First-principles data

PBE gives Sc2InAlN4 [P2/m] (remark: doubtful) a m_h* (harmonic average over directions) of 0.461 m_0.